Crystal; Space group; Case; Theory; Result
BaIr2Cu; #160; under biaxial strain of -1.2% in the (0001) plane; PBEsol; lowest zone-center optical phonon frequency (negative if imaginary) 52.63 cm^-1
Mg3Cd2ZnTe6; #156; -; r2SCAN; CBM effective mass 0.16 m_e
PdTl2F6; #225; -0.75% [110] uniaxial strain; r2SCAN; "total energy per atom referenced to zero strain 0.062 meV/atom; applied uniaxial stress (σ > 0 for tension) -0.155 GPa"
AsBi3P2; #8; -; MACE-MPA-0+D3(BJ) (machine-learned potential); atomic volume 26.6 Å3/atom
AlGaSb2O8; #3; under biaxial strain of -0.5% in the (001) plane; r2SCAN; atomic volume 10.2 Å3/atom
CaCu2SiS4; #121; +1.6% [100] uniaxial strain, lateral dimensions fixed; PBEsol; "total energy per atom referenced to zero strain 1.711 meV/atom; applied uniaxial stress (σ > 0 for tension) 1.777 GPa"
Ti2V2CN3; #65; -; PBEsol; "lowest zone-center optical phonon frequency (negative if imaginary) 106.9 cm^-1; electron-phonon coupling constant λ 0.747; mean free path le of conduction electrons at room temperature 2.787 nm"
Ga3NAs2; #156; -; r2SCAN; "unit-cell parameter a 3.757 Å; lattice constant c 9.228 Å; density ρ 5.492 g/cc; average nearest-neighbor distance 2.203 Å; distance from gallium to the closest atom in its first coordination shell 1.944 Å; longest Ga bond length in the first coordination shell 2.441 Å"